Formula  Space group  System  Theory  Remark  Result
Hf2GaC  R3m  -  WC  -  average electron speed at the Fermi level 5.852 10⁵ m/s
CsNaO8BrCl  R3m  -  evGW0@r²SCAN  -  threshold energy for strong absorption (10 per micrometer) 9.756 eV; reflectance at 589 nm 4.186 %; real refractive index (589 nm) 1.514; extinction coefficient κ (λ = 589 nm) 0.000; real refractive index (193 nm) 1.595; extinction coefficient κ (λ = 193 nm) 0.000
FeTi2Si2  Immm  -  DFT-PBEsol  -  heat of formation -0.8 eV per atom
SbB3P3As  Cm  -  HLE17  -  DOS near EF (about ±0.2 eV) 0.153 states/eV per atom
RbInP  C2/m  -  PET-MAD-S 1.6 (machine-learned potential)  without LO-TO splitting  ω_max(Γ) 264 1/cm
Cr3Co  Pm-3n  fixed Cr3Pd cell  PBEsol+DMFT  -  largest paramagnetic-state d-shell local moment at long times 0.561 μB; maximum equal-time d-shell moment 2.147 μB; quasiparticle mass enhancement 1/Z 1.679
FeCoC  P2/m  parallel spins  DFT-r2SCAN  -  DOS near EF (about ±0.4 eV) 0.726 states/eV per atom; electron spin polarization in an energy window around EF -52.88 %; largest atomic spin magnetic moment 2.226 μB
InAl2As3  Cm  Cm ordered phase  DFT-r2SCAN  -  threshold energy for strong absorption (10 per micrometer) 2.676 eV; reflectance at 589 nm 31.51 %; real refractive index (589 nm) 3.548; extinction coefficient κ (λ = 589 nm) 0.192; real refractive index (193 nm) 1.343; extinction coefficient κ (λ = 193 nm) 2.658